Calculated properties

Task: estimate the r2SCAN result for NbRu₂Zn (space group P4/mmm).
Answer: net spin moment 0.00 μB/atom

Task: estimate the r2SCAN result for Rb4BaCdO4 (space group Cmc21).
Answer: net spin moment 0.00 μB/atom

Q: What does r2SCAN+rVV10 give for RbLu₂ScO₅ (space group C2/m)?
A: The ρ is 6.74 g cm⁻³, the E_hull (compound itself excluded from the hull) is 58 meV per atom and the cohesive energy (E_coh) is 6.62 eV atom⁻¹.

Q: What does PBE give for KGdO₂ (space group R3̄m)?
A: The maximum magnetic moment on an individual atom is 6.80 μ_B, the saturation magnetization is 0.00 T and the energy of the lowest non-ferromagnetic order relative to the ferromagnetic state is -7 meV per magnetic atom.

Task: estimate the PBE result for ScAu₄ (space group I4/m).
Answer: ρ 15.26 g cm⁻³, E_hull (compound itself excluded from the hull) -36 meV per atom, cohesive energy (E_coh) 3.82 eV atom⁻¹ and electronic DOS g(EF) 0.31 per eV per atom

Q: What does r2SCAN give for beta1-Ni₃Si?
A: The discrepancy between the Ni d states below the Fermi level and those of Pd is 0.29 eV.

Q: What does r2SCAN+U give for Fe3GeO6 (space group C2)?
A: The mean atomic volume is 10.9 Å3/atom.

Q: What does HSE06 give for Cu2SiTe3 (space group Cc)?
A: The calculated smallest direct band-gap energy Eg,dir is 1.00 eV.

Q: What does PBE give for Y₃NiAl₃Ge₂ (space group P6̄2m)?
A: The net spin moment is 0.00 μB/atom.

Task: estimate the r2SCAN result for BaAgNpN₃ (space group Cmcm).
Answer: net spin moment 0.00 μB/atom

Task: estimate the r2SCAN result for RbAgCuS2 (space group I-4m2).
Answer: formation energy -0.53 eV atom⁻¹

Task: estimate the HSE06 result for RbAsF₆ (space group R3̄m).
Answer: calculated smallest direct band-gap energy Eg,dir 8.08 eV

Q: What does r2SCAN give for Cs₂LiScBr₆ (space group R3̄m)?
A: The ρ is 4.05 g cm⁻³, the E_hull (compound itself excluded from the hull) is -11 meV per atom and the cohesive energy (E_coh) is 3.51 eV atom⁻¹.

Q: What does r2SCAN give for NiWN₂ (space group P6₃/mmc)?
A: The net spin moment is 0.00 μB/atom.

Task: estimate the r2SCAN result for NaOH (space group Pnma).
Answer: net spin moment 0.00 μB/atom

Task: estimate the r2SCAN+U result for LiNiAsO₄ (space group Imma) (element: Li).
Answer: avg. E_bind of Li in the lattice 5.37 eV atom⁻¹, average voltage for complete lithium deintercalation 5.37 V, volume expansion on Li insertion, relative to the empty host 6.8 %, energy above competing phases after complete Li removal 182 meV per atom and average deinsertion voltage Vav (100% of Li removed) 5.37 V